DFT (r2SCAN) gives Ba$_2$CdHfO$_5$ (Pmm2, orthorhombic) a shear elastic modulus of 55 GPa and a Young modulus of 143 GPa.

r2SCAN+rVV10 gives Cd$_2$NF (I4$_1$/amd, tetragonal) a ρ of 7.51 g/cm^3, an energy relative to the most stable decomposition products of 237 meV atom⁻¹, an atomisation energy per atom of 2.81 eV per atom and a Fermi-level density of states of 0.05 per eV per atom.